First-principles data

formula; space group; method; volume [Å³/atom]
TiHf3Se8; P2/m; rev-vdW-DF2; 24.0